DFT results

formula; space group; system; method; remark; result
GeSi5; P2/c; +2% biaxial strain in the (001) plane; MACE-MPA-0 (machine-learned potential); -; "strain-induced change in total energy 6.373 meV per atom; mean in-plane stress (negative in compression) 2.446 GPa"
SnGeSe2; C2/m; under uniaxial strain of +1% in the [0001] direction; TM; -; "strain-induced change in total energy 0.415 meV per atom; tension-positive uniaxial stress 0.549 GPa"
Ga3AlP2As2; Fmm2; +1.5% (100) biaxial strain; GFN1-xTB (tight binding); -; "strain-induced change in total energy 4.049 meV per atom; mean in-plane stress (negative in compression) 1.883 GPa"
hexagonal Mn5Ge3; -; +2.4% (0001) biaxial strain; CHGNet 0.3.0 (machine-learned potential); -; "strain-induced change in total energy 10.19 meV per atom; mean in-plane stress (negative in compression) 4.746 GPa"
C2H6Cl5TaTe; Cmc21; shear strain of +1.8% between the [010] and [001] directions; MACE-MPA-0+D3(BJ) (machine-learned potential); -; "strain-induced change in total energy 0.096 meV per atom; shearing stress 0.098 GPa"
intermetallic Mg6Pd2AlGa; Pmm2; under uniaxial strain of +1% in the [010] direction; HSE06; doubtful; strain-induced change in total energy 0.447 meV per atom
sodium metathioantimonite; C2/m; +3% (001) biaxial strain; r²SCAN; doubtful; strain-induced change in total energy 10.32 meV per atom
Co5Cu3; R-3m; +1.5% biaxial strain in the (0001) plane; EAM (force field); -; "strain-induced change in total energy 4.801 meV per atom; mean in-plane stress (negative in compression) 4.272 GPa"
TiCr5Ga2; P-4m2; -1.5% uniaxial strain along [100]; PET-OMat-S (machine-learned potential); -; "strain-induced change in total energy 2.287 meV per atom; tension-positive uniaxial stress -3.904 GPa"
W3MoGe2Si6; Pm; +1% uniaxial strain along [010]; MACE-MPA-0 (machine-learned potential); -; "strain-induced change in total energy 2.155 meV per atom; tension-positive uniaxial stress 4.939 GPa"
rhombohedral perovskite potassium niobium oxide; -; ε_biax = -4.5% in the (11-20) plane, all other strains zero; GGA-PBEsol; -; "strain-induced change in total energy 66.03 meV per atom; mean in-plane stress (negative in compression) -21.48 GPa"
corundum-type Mg4Ta2O9; P-3c1; -1.5% (0001) biaxial strain; MACE-MPA-0 (machine-learned potential); -; "strain-induced change in total energy 5.245 meV per atom; mean in-plane stress (negative in compression) -5.118 GPa"
cobalt gallium germanide (CoGaGe); Pnma; -0.75% (001) biaxial strain; MACE-MPA-0 (machine-learned potential); -; "strain-induced change in total energy 0.948 meV per atom; mean in-plane stress (negative in compression) -1.380 GPa"
Sn2PtS3Se3; P3m1; -1.6% (0001) biaxial strain; MACE-MPA-0+D3(BJ) (machine-learned potential); -; "strain-induced change in total energy 5.969 meV per atom; mean in-plane stress (negative in compression) -2.701 GPa"
SC16 gallium(III) arsenide; -; under uniaxial strain of -1.5% in the [111] direction; PET-MAD-S 1.6 (machine-learned potential); -; "strain-induced change in total energy 1.708 meV per atom; tension-positive uniaxial stress -1.754 GPa"
Fe7Sn; I4/mmm; -3% uniaxial strain along [001], other dimensions held; PET-OMat-S (machine-learned potential); -; "strain-induced change in total energy 5.523 meV per atom; tension-positive uniaxial stress -4.802 GPa"
beta-mercuric sulfide; -; under uniaxial strain of -1.2% in the [111] direction; PET-OMat-S+D3(BJ) (machine-learned potential); -; "strain-induced change in total energy 0.720 meV per atom; tension-positive uniaxial stress -0.759 GPa"
ScHfTaO6; P-31c; -1.5% biaxial strain in the (0001) plane; r²SCAN; -; "strain-induced change in total energy 7.309 meV per atom; mean in-plane stress (negative in compression) -6.308 GPa"
PuTl3; Pm-3m; +4.5% biaxial strain in the (111) plane, other dimensions held; GGA-PBEsol; doubtful; strain-induced change in total energy 37.73 meV per atom
dimanganese boride; I4/mcm; under uniaxial strain of +1.5% in the [100] direction; PET-OMAD-S (machine-learned potential); -; "strain-induced change in total energy 2.333 meV per atom; tension-positive uniaxial stress 5.808 GPa"
In2AlPAs2; Pm; under uniaxial strain of +2% in the [001] direction; MACE-MPA-0 (machine-learned potential); -; "strain-induced change in total energy 3.218 meV per atom; tension-positive uniaxial stress 1.952 GPa"
rutile magnesium difluoride; -; +3% (110) biaxial strain; TM; -; "strain-induced change in total energy 13.17 meV per atom; mean in-plane stress (negative in compression) 7.021 GPa"
intermetallic Pd3Cu3Au2; Cmmm; +2% (001) biaxial strain; EAM (force field); -; "strain-induced change in total energy 3.386 meV per atom; mean in-plane stress (negative in compression) 1.740 GPa"
intermetallic Nb6MnMg; Pm-3; under uniaxial strain of -2.4% in the [111] direction; GGA-PBEsol; -; "strain-induced change in total energy 2.976 meV per atom; tension-positive uniaxial stress -2.325 GPa"